First-principles data

Formula  Symmetry  System  Method  Remark  Result
monoclinic Fr2PI3Br2  Cm  -  HSE06  -  V/N 48.7 A^3/atom
cubic SnHfO3  -  -  PBEsol  -  mean electronic dielectric constant ε∞ 7.663; mean long-wavelength refractive index 2.768; double refraction (ne − no) 0.000
hexagonal Sc6RhP2  P-62m  -  PBEsol  -  K0 96 GPa
orthorhombic InGa2P3  Cmc21  -  PET-OMAD-S (machine-learned potential)  -  heat of formation -0.32 eV/atom
monoclinic MgBe2Se2S  Cc  -  HSE06  doubtful: it includes the strain energy of another functional's geometry  energy relative to the composition-weighted average of MgBe2Se3 and MgBe2S3 in their Cc forms -7.631 meV atom⁻¹
rocksaline MgMoN2  -  -1% uniaxial strain along [0001]  PBEsol  -  strain energy per atom 1.621 meV atom⁻¹; uniaxial tensile stress (negative in compression) -5.199 GPa
rhombohedral As2SSe2  R-3m  +1.5% biaxial strain in the (0001) plane  vdW-DF-cx  -  strain energy per atom 3.707 meV atom⁻¹; average of the two in-plane principal stresses (tension taken as positive) 1.765 GPa
RhNi2Co3  P4/mmm  -  PBEsol  -  V/N 11.1 A^3/atom
triclinic ordered Ba0.5Ca0.5PAs  P-1  -  MACE-MPA-0 (machine-learned potential)  -  heat of formation -0.69 eV/atom
orthorhombic RuB  Immm  -  r2SCAN  -  V/N 10.3 A^3/atom
monoclinic LaCuGa  C2/m  -  SevenNet-l3i5 (machine-learned potential)  -  V/N 21.8 A^3/atom
tetragonal ordered Sc4ZrMg0.5Zn0.5  I4/mmm  -  MACE-MPA-0 (machine-learned potential)  -  heat of formation -0.03 eV/atom